Simulation summary

Crystal & Symmetry & Case & expt. & Functional & Remark & Surface energy γ [J/m^2] \\
\hline
Fe (iron) & Fm$\bar{3}$m & (111) face, slab thickness = 9.8 Å & Fe (δ, Im-3m): mean surface energy 2.08 J/m² (polycrystal) & EAM (force field) & - & 2.16 \\
ZrTi2N2O & I4mm & (110) surface, 8.7 Å film & - & PET-OMAD-S (machine-learned potential) & - & 1.04 \\
SnTiS$_4$(110) surface & Imma & slab thickness = 5.0 Å & - & DFT (LDA) & doubtful: it includes the strain energy of another functional's geometry & 0.45 \\
BaSrH$_4$(101) surface & P4/mmm & slab thickness = 14.1 Å & - & DFT (r2SCAN) & doubtful: it includes the strain energy of another functional's geometry & 0.29 \\
GaAl$_2$NP$_2$(11$\bar{2}$0) surface & P3m1 & slab thickness = 7.3 Å & - & MS2 & doubtful: it includes the strain energy of another functional's geometry & 0.64 \\
ZnGeAs$_2$ (zinc germanium arsenide) & R3m & (11$\bar{2}$0) face, slab thickness = 6.0 Å & - & DFT (PBEsol) & - & 0.63 \\
B2 SiRu(110) surface & - & slab thickness = 8.2 Å & - & DFT (r2SCAN) & - & 1.73 \\
TaLa$_2$LiO$_6$(010) surface & P2$_1$/c & slab thickness = 8.6 Å & - & SevenNet-l3i5 (machine-learned potential) & - & 0.91 \\
LiSbTe2 & P-3m1 & (11-20) surface, 6.4 Å film & - & DFT (PBE) & - & 0.46 \\
TaSrNO$_2$(010) surface & Pmc2$_1$ & slab thickness = 23.0 Å & - & DFT (r2SCAN) & doubtful: it includes the strain energy of another functional's geometry & 1.90 \\
fluorite-type strontium chloride(111) surface & - & slab thickness = 12.0 Å & - & PET-OMat-S (machine-learned potential) & - & 0.17 \\
ZrHfN$_2$(010) surface & C2/m & slab thickness = 4.8 Å & - & DFT (r2SCAN) & doubtful: it includes the strain energy of another functional's geometry & 2.97 \\
RhLaGe$_3$(100) surface & I4mm & slab thickness = 8.8 Å & - & DFT (PBEsol) & - & 1.13 \\
Ga3NAs2 & Imm2 & (100) surface, 7.5 Å film & - & DFT (PBEsol) & - & 0.61 \\
B2 CoAl & Pm-3m & (110) surface, 8.0 Å film & - & PW91 & doubtful: it includes the strain energy of another functional's geometry & 2.10 \\
Mo$_5$W(100) surface & P2/m & slab thickness = 8.1 Å & - & DFT (r2SCAN) & - & 3.33 \\
θ-CuAl$_2$(101) surface & - & slab thickness = 7.5 Å & - & DFT (PBEsol) & - & 1.30 \\
TaVC$_2$(110) surface & P4/mmm & slab thickness = 8.7 Å & - & DFT (LDA) & doubtful: it includes the strain energy of another functional's geometry & 1.81 \\
In2Ga3As5 & C2 & (100) surface, 4.6 Å film & - & DFT (PBEsol) & - & 0.92 \\
AlGaPSb(11$\bar{2}$0) surface & R3m & slab thickness = 4.1 Å & - & DFT (PBEsol) & - & 0.48 \\
TiMoN & I41md & (110) surface, 5.9 Å film & - & DFT (PBEsol) & - & 2.96 \\
InScN$_2$(110) surface & P4/mmm & slab thickness = 9.1 Å & - & DFT (PBEsol) & - & 1.04 \\
TiZrN$_2$(100) surface & C2/m & slab thickness = 20.0 Å & - & PET-MAD-S 1.6 (machine-learned potential) & - & 1.33 \\
β-bismuth(III) arsenate(001) surface & - & slab thickness = 5.8 Å & - & DFT (PBEsol) & - & 0.53 \\
AgAl$_3$(111) surface & Pm$\bar{3}$m & slab thickness = 14.1 Å & - & EAM (force field) & - & 0.95 \\
BiBe$_2$I(11$\bar{2}$0) surface & P3m1 & slab thickness = 4.1 Å & - & PET-OMat-S (machine-learned potential) & doubtful: the cells may differ in a second way, such as a distortion that only some of them made, so their differences needn't come from the stated change & 0.08 \\
β-tin-type indium(III) antimonide(100) surface & I$\bar{4}$m2 & slab thickness = 11.9 Å & - & DFT (PBE) & - & 0.30 \\
Mo$_2$W$_3$(010) surface & Fmmm & slab thickness = 9.0 Å & - & SevenNet-l3i5 (machine-learned potential) & - & 2.98 \\
NiPtFe$_2$(110) surface & Pmmm & slab thickness = 4.2 Å & - & DFT (PBEsol) & - & 2.21 \\
MoNbN$_2$(11$\bar{2}$0) surface & P$\bar{6}$m2 & slab thickness = 5.9 Å & - & DFT (PBEsol) & - & 2.03 \\
HgSiN$_2$(11$\bar{2}$0) surface & P3m1 & slab thickness = 9.4 Å & - & DFT (PBE) & doubtful: the cells may differ in a second way, such as a distortion that only some of them made, so their differences needn't come from the stated change & -1.11 \\
Mo$_2$WTaSi$_8$(010) surface & Cmm2 & slab thickness = 3.9 Å & - & r2SCAN+rVV10 & doubtful: it includes the strain energy of another functional's geometry & 2.64 \\